Calculated properties

Q: What does r²SCAN give for Mg₃Ir₂Ga (Fd-3m, no. 227)?
A: The imaginary part of the interband dielectric function at 0.5 eV is 49, the imaginary part of the interband dielectric function at 0.75 eV is 35, the imaginary part of the interband dielectric function at 1 eV is 30, the imaginary part of the interband dielectric function at 1.25 eV is 29, the imaginary part of the interband dielectric function at 1.5 eV is 29 and the imaginary part of the interband dielectric function at 2 eV is 21.

Q: What does r²SCAN give for La₂RhAg₂ (C2/m, no. 12)?
A: The imaginary part of the interband dielectric function at 3 eV is 13 and the imaginary part of the interband dielectric function at 5 eV is 5.6.

Q: What does r²SCAN give for LaScMg2Ag4 (R-3m)?
A: The imaginary part of the interband dielectric function at 3 eV is 5.4 and the imaginary part of the interband dielectric function at 5 eV is 7.0.

Q: What does r²SCAN give for Ca3Pt2Ga3 (Cmcm)?
A: The imaginary part of the interband dielectric function at 0.5 eV is 88, the imaginary part of the interband dielectric function at 0.75 eV is 46, the imaginary part of the interband dielectric function at 1 eV is 35, the imaginary part of the interband dielectric function at 1.25 eV is 25, the imaginary part of the interband dielectric function at 1.5 eV is 16 and the imaginary part of the interband dielectric function at 2 eV is 11.

Q: What does r²SCAN give for AcRuSiH (P4/nmm, no. 129)?
A: The imaginary part of the interband dielectric function at 3 eV is 8.2 and the imaginary part of the interband dielectric function at 5 eV is 7.2.

Q: What does r²SCAN give for CrFeIr (P-6m2, no. 187)?
A: The imaginary part of the interband dielectric function at 3 eV is 29 and the imaginary part of the interband dielectric function at 5 eV is 9.3.

Task: estimate the r2SCAN+rVV10 result for BaSrSn₂Sb (Imm2, no. 44).
Answer: imaginary part of the interband dielectric function at 0.5 eV 7.5, imaginary part of the interband dielectric function at 0.75 eV 7.1, imaginary part of the interband dielectric function at 1 eV 11, imaginary part of the interband dielectric function at 1.25 eV 12, imaginary part of the interband dielectric function at 1.5 eV 12 and imaginary part of the interband dielectric function at 2 eV 13

Q: What does r²SCAN give for Sr₃Pt₄Ge₂ (C2/m, no. 12)?
A: The imaginary part of the interband dielectric function at 3 eV is 9.1 and the imaginary part of the interband dielectric function at 5 eV is 5.9.

Q: What does r²SCAN give for FeNi2Cu (I4/mmm)?
A: The imaginary part of the interband dielectric function at 3 eV is 12 and the imaginary part of the interband dielectric function at 5 eV is 5.3.

Q: What does r²SCAN give for ZrTi₂Rh (Immm, no. 71)?
A: The imaginary part of the interband dielectric function at 0.5 eV is 61, the imaginary part of the interband dielectric function at 0.75 eV is 49, the imaginary part of the interband dielectric function at 1 eV is 47, the imaginary part of the interband dielectric function at 1.25 eV is 41, the imaginary part of the interband dielectric function at 1.5 eV is 34 and the imaginary part of the interband dielectric function at 2 eV is 25.

Task: estimate the r²SCAN result for YZr4Co5 (P4/mmm).
Answer: imaginary part of the interband dielectric function at 3 eV 17 and imaginary part of the interband dielectric function at 5 eV 12

Task: estimate the r²SCAN result for La₂Pd₃InGa₄ (P-4m2, no. 115).
Answer: imaginary part of the interband dielectric function at 3 eV 8.8 and imaginary part of the interband dielectric function at 5 eV 7.1